Simulation summary

[DFT-HSE06] an In vacancy near the interface of Al2O3 on In-terminated InP(001), 3.5 Å into the InP from interface 1, the upper cation-terminated (001) face of InP against Al2O3, at a site bonded to 4 P (remark: one site in one model; a metastable level; this method missed its lab check): transition level above valence band of InP (-2/-3) = 1.08 eV, transition level below conduction band of InP (-2/-3) = 0.24 eV, transition level above valence band of amorphous Al2O3 (-2/-3) = 2.83 eV, transition level below conduction band of amorphous Al2O3 (-2/-3) = 2.61 eV